Computed values

InGaZnO4 (IGZO) [P2/m, no. 10], O_i-Si_Ga, cation-ordered structure, lowest-energy configuration for each charge state | HSE (remark: the pair may not be bound; not checked against measurements) | relaxation volume in charge state +2 with the Fermi level at the valence band maximum: 11.1 Å3 | trace of the relaxation volume tensor for q = +2, E_F at the CBM: 18.5 Å3
AlEt3 adsorbed on Si(100)-(2×1), with one Cl on each dimer atom, coverage 0.85 × 10¹⁴ cm⁻², molecular state | r2SCAN+rVV10 (remark: not checked against measurements; counts from the monomer, though the vapour can be largely dimers; at best metastable, as a reacted form is lower in r2SCAN+rVV10) | binding energy to the surface (negative if bound): -0.56 eV
acid-assisted hydrolytic rupture of the Si–F bond in SiH2(SiH3)–F (a cluster mimicking halogen-etched silicon) by the H3O⁺ ion in aqueous media, extra explicit waters: 3, etchant: 1 M, mechanism: associative | DLPNO-CCSD(T)/CBS//B3LYP-D4 plus ωB97M-V/SMD solvation (remark: this method missed its lab check; probably too high, as the hydronium must stay beside the bond) | Gibbs free energy of activation ΔG‡ at 25 °C for the greatest climb from the reactants or any previously reached minimum: 82.2 kJ/mol | log10 of the per-bond transition state theory rate in s⁻¹ at 25 °C in 1 M etchant: -1.6
SiOCN (amorphous, 11 at% H, model formula Si40O40N18C10H14), reaction Si-N + HF → Si-F + H-N of one molecule with one Si-N bond, a single 1.72 Å bond taken as typical, Si under attack has 2 Si–O and 2 Si–N bonds, leaving N bridges 3 Si with angles of 118° and 118° to the attacked bond | r2SCAN+rVV10 (remark: this method missed its lab check on reaction energies; the glass is a bond-switching model; the attacked bond doesn't fully break) | Δ_rG at 25 °C and gas partial pressures of 1 bar each: 1.24 eV | Δ_rG at 400 °C and gas partial pressures of 1 bar each: 1.84 eV | Δ_rG at 900 °C and gas partial pressures of 1 bar each: 2.62 eV
gas-phase dissociative ionization e⁻ + SnH2(thf) → SnH2⁺ (as loosely held pieces) + THF + 2 e⁻, thf: tetrahydrofuran | B2GP-PLYP-D3(BJ)//ωB97X-D3(BJ) (remark: not checked against measurements) | thermochemical threshold at 0 K: 8.38 eV
the gas-phase dissociative electron attachment e⁻ + ScCl2(NCO) → ScCl(NCO) + Cl⁻ | B2GP-PLYP-D3(BJ)//ωB97X-D3(BJ) (remark: not checked against measurements) | thermochemical threshold at 0 K: 1.89 eV
asymmetric 48.9° grain boundary (1 -4 0)/(-10 -2 7) (Σ51) in CsCl-type RuAl | r²SCAN (remark: without spin, though a magnetic state lies lower) | excess volume per area, ΔV/A: 0.34 Å | smallest distance between two Al atoms: 2.57 Å | smallest distance between an aluminum atom and any ruthenium atom: 2.29 Å | smallest distance between two Ru atoms: 2.46 Å
gaseous TeH(CF3) | PBE0-D3(BJ) | dipole moment μ: 1.58 D | highest occupied molecular orbital eigenvalue, ε_HOMO: -7.04 eV | computed ΔE_HOMO-LUMO: 5.39 eV | zero-point vibrational correction: 53.5 kJ/mol | standard entropy S° at 298 K: 333 J/(mol K) | harmonic ν̃ of the most intense IR band: 1112 cm-1
O vacancy near an interface of the HfO2/SiO2/Si(001) stack, 1.1 Å into the amorphous HfO2 from interface 2, the first interface of SiO2 with HfO2, total charge 0, reaction: the O vacancy + H2 → 2 H on its cations | HSE (remark: one path at one site in one model; the H2 is bound to the site; a doubtful saddle; no saddle lies above both ends; not checked against measurements) | saddle-point energy relative to the neutral site and H2 at infinite separation: 0.82 eV
charge-compensated Ba-doped tetragonal ZrO2 (P42/nmc) with Ba on 9.38% of cation sites and vacancies on 4.69% of O sites, cell and ions relaxed to zero stress, single Zr29Ba3O61 SQS cell | r²SCAN (remark: the same calculation in r2SCAN+rVV10 missed its lab check; the tetragonal cell is distorted, and is tetragonal only on average) | orientationally averaged static dielectric constant, clamped cell: 31.8 | smallest eigenvalue of the static ε_r tensor at zero strain change: 26.8 | intermediate principal static dielectric constant at constant strain: 32.0 | largest principal static dielectric constant at fixed strain: 36.6
alpha-Si3N4 [P31c], S on N's site, on the 6c site with 3 Si neighbours at a mean 1.73 Å | HSE (remark: the host's gap may be too narrow; this method missed its lab check) | transition level ε(+1/-1) measured from the VBM: 4.19 eV | transition level ε(+1/-1) measured down from the CBM: 1.94 eV | transition level ε(-1/-3) measured from the VBM: 5.17 eV | transition level ε(-1/-3) measured down from the CBM: 0.97 eV
Al(C2H5)2F* dissociation into Al(C2H5)F* and C2H5* on the Al/Ni-terminated NiAl(110) surface | harmonic transition-state theory on rev-vdW-DF2 (remark: this method missed its lab check on barriers) | log10 k_f(200 °C) in s⁻¹: 9.3 | log10 k_f(300 °C) in s⁻¹: 9.8 | log10 k_f(400 °C) in s⁻¹: 10.1 | log10 of the backward rate constant in site⁻¹ s⁻¹ at 300 °C and unit coverages: 10.4 | log10 γ at 300 °C, γ = reaction probability per gas-surface collision: 0.0
reaction O2* → 2 O* on Ni-terminated δ-Ni2Si(100) (axes b < a < c) | optB88-vdW//rev-vdW-DF2 (remark: not checked against measurements) | ΔE of reaction with adsorbates at infinite separation: -3.63 eV
the reaction Cu(dmap)2* → Cu(dmap)* + dmap* on Al-terminated θ-CuAl2(001) precovered with 1.6 dmap per nm², 1.83 nm² cell, dmap: 1-dimethylamino-2-propoxide | r2SCAN+rVV10//rev-vdW-DF2 (remark: the same calculation in rev-vdW-DF2 missed its lab check on clean surfaces' barriers; the surface itself rearranges; the layer rearranges into a higher form than its reference, and a lower one may exist; the barrier may be far too high, as the top wasn't joined to the reactant; no saddle, as the path falls straight to the products) | top of the proposed energy profile, with the gas-phase reactant as the zero of energy: -2.36 eV
gas-phase dissociation HBr⁻ (in loosely held pieces) → Br + H⁻ | ωB97M-V//ωB97X-D3(BJ) (remark: not checked against measurements; the ion is at best metastable) | 0 K dissociation energy: 2.64 eV
(101) surface of α-cristobalite SiO2 at an initial F coverage of 4.9 nm⁻² and an added HF coverage of 2.5 nm⁻², reaction HF(g) → HF(surface, split or whole), 1.63 nm² surface cell | rev-vdW-DF2//r2SCAN+rVV10 (remark: not checked against measurements; a rebuilt layer, which a real surface needn't reach) | integral reaction energy at this coverage, averaged from zero coverage: -0.48 eV | ΔE_r averaged over the coverage interval starting at 1.2 nm⁻² and ending at this coverage: -0.56 eV
isolated neutral Al–Os atom pair, lowest-energy state found, with respect to the isolated atoms | scalar-relativistic r2SCAN (remark: not checked against measurements) | interaction energy at a separation of 0.25 Å: 9277.1 eV | interaction energy at a separation of 0.3 Å: 5910.3 eV | interaction energy at a separation of 0.35 Å: 3962.0 eV | interaction energy at a separation of 0.4 Å: 2760.5 eV | interaction energy at a separation of 0.45 Å: 1967.9 eV | interaction energy at a separation of 0.5 Å: 1422.2 eV
a regular In-O bond near the interface of amorphous Al2O3 on amorphous In3GaZn2O8, 1.7 Å into the amorphous In3GaZn2O8 from interface 1, total charge 0, reaction: In-O + H2 → In-H + H-O | r²SCAN (remark: one path at one site in one model; may include a change elsewhere in the stack; the end is hardly a minimum; not checked against measurements) | ΔE_FS vs. neutral site + H2(g): 1.38 eV
an O vacancy near the interface of amorphous HfO2 on amorphous In3GaZn2O8, 5.5 Å into the amorphous HfO2 from interface 2, at a site bonded to 3 Hf, Fermi level at the VBM of amorphous In3GaZn2O8, against O2 molecules | HSE (remark: one site in one model; not checked against measurements) | formation energy for a defect charge of 0: 6.25 eV
gas-phase reaction MoCl(OiPr)4 → Mo(OiPr)4 + Cl | PBE0-D3(BJ) | length of the Mo-Cl bond to the dissociating ligand before dissociation: 2.397 Å | overall Wiberg-Mayer bond order between the leaving ligand and the rest of the complex: 0.62 | relaxed stretching force constant of the bond being broken: 144 N/m | Σq_Bader over the atoms of the leaving ligand, reactant state: -0.63 e | electronic bond dissociation energy without fragment relaxation: 400 kJ/mol
B2 AuZn [Pm-3m, no. 221] | r²SCAN (remark: not checked against measurements; the phonons aren't converged; the lattice has imaginary phonons at 295 K in one or more functionals) | resistivity–mean free path product, constant-λ approximation: 8.29 ×10⁻¹⁶ Ω m²
the (11-26)[1-100] symmetric tilt grain boundary in hcp Ru | RPBE (remark: the same calculation in r2SCAN missed its lab check) | interfacial energy of the grain boundary: 1.737 J m-2
gaseous SiF3(OH)⁻, doublet, anion of: trifluoro(hydroxy)silane | ωB97X-D3(BJ) (remark: the ion is at best metastable) | largest F–Si–O bond angle: 108 °
wurtzite Al0.75Sc0.25N with Mg on 4.17% of the cation sites and Hf on 4.17% of the cation sites, stress-free, one quasi-random Al32Sc12Hf2Mg2N48 cell | HSE (remark: not checked against measurements) | cell length a: 3.257 Å | unit-cell parameter c: 5.003 Å
W_3 on TiN(111) with the next N plane completely substituted by O, unreacted with the surface | RPBE (remark: the same calculation in r2SCAN+rVV10 missed its lab check; rests on an intact structure that is metastable against reacting with the surface; an idealized termination) | energy of the heaped or upright form less the flat-lying form: 0.29 eV
amorphous oxide with a metal composition of In:Ga:Zn = 1:1:4, O atom (bonded to 1 Ga and 3 Zn; 3.40 Å from the defect) at interstitial H (charge +1; as a hydroxyl; nearest metals Zn at 2.4 Å, Zn at 2.4 Å, Zn at 2.5 Å, Zn at 2.7 Å and Zn at 2.8 Å) | HSE06 on r2SCAN geometries (remark: such values missed their lab check; a learned potential made the glass) | C_Q (e²qQ/h) of ¹⁷O: -4.06 MHz
bare Mo(110) surface, reaction MoCl5 → MoCl4* + Cl* at a full inhibitor layer of 1-hexyne (bound by BuCCH → C6H9* + ½ H2; 5.9 per nm²), less one molecule per cell,, A = 1.54 nm², P = 10 Pa | transition-state theory on rev-vdW-DF2//r2SCAN+rVV10 (remark: not checked against measurements; from a constrained structure, not a true saddle; other bonds change too; the adsorbed precursor is ionized, so this holds only at about one per cell; the inhibitors move aside, over an unknown barrier; the product can fall back, so it assumes a further step that takes 1 s; the rate leaves out the wait in a deeper state, so may be far too fast; the top may be a constrained point on the way into the layer; with estimated vibrations) | log10 of the site-normalised net rate (s⁻¹) at 250 °C, parallel reactions not considered: 0.0 | log10 of the site-normalised net rate (s⁻¹) at 400 °C, parallel reactions not considered: -0.9 | log10 of the site-normalised net rate (s⁻¹) at 550 °C, parallel reactions not considered: -3.2
Rh (rhodium) [Fm-3m, no. 225], tensile loading in the [111] direction, uniaxial stress state | RPBE (remark: past the first instability in r2SCAN) | true tensile stress at 25% strain: 33.5 GPa
amorphous oxide with a metal composition of In:Ga:Zn = 1:3:6, O atom (neighbours Zn at 1.87 Å (which has 4 O), Zn at 1.90 Å (3 O), Zn at 1.91 Å (4 O); 2.73 Å from the defect) at an O vacancy (charge +1; the missing O was bonded to 4 Zn; nearest metals Zn at 1.9 Å, Zn at 2.0 Å, Zn at 2.8 Å, Zn at 2.9 Å and Zn at 3.2 Å) | LAK on r2SCAN geometries (remark: a learned potential made the glass; this form is never the stable one in HSE06) | local s spin magnetization inside the PAW sphere: 0.006 electrons | spin-up minus spin-down p occupancy of the atom's PAW sphere: 0.070 electrons
O-site Cl in amorphous Ga-Zn mixed oxide ([Ga]:[Zn] = 1:5), O site, original bond lengths 1.84 Å (Ga) and 1.96, 2.06, 2.15 Å (Zn) | DD-PBE0 (remark: a learned potential made the glass; not checked against measurements; one site in one model) | energy of the oxygen vacancy filling reaction with half a molecule of Cl2 (defect charge 0 unfilled and +1 filled, Fermi level at the conduction band minimum, negative if favoured): -1.15 eV | energy of the oxygen vacancy filling reaction with half a molecule of Cl2 (defect charge +2 unfilled and +1 filled, Fermi level at the conduction band minimum, negative if favoured): -3.74 eV
GaN (wurtzite), Mg content 8.33% and Si content 8.33% of cation sites, cell and ions relaxed to zero stress, single Ga40Mg4Si4N48 SQS cell | r2SCAN+rVV10 | average QTAIM atomic charge of Ga: 1.67 e | average QTAIM atomic charge of Mg: 1.70 e | average QTAIM atomic charge of Si: 3.13 e | average QTAIM atomic charge of N: -1.79 e
amorphous In-Ga-Zn oxide (In:Ga:Zn = 3:2:1), Ga atom (bonded to 4 O; 3.37 Å from the defect) at an O vacancy (charge +2; the missing O was bonded to 2 In and 1 Ga; nearest metals In at 2.2 Å, Ga at 2.3 Å, In at 2.6 Å, In at 3.0 Å and Ga at 3.4 Å) | r²SCAN (remark: such values missed their lab check; a learned potential made the glass) | ⁷¹Ga NMR quadrupolar coupling parameter C_Q: 16.0 MHz | electric field gradient asymmetry parameter: 0.53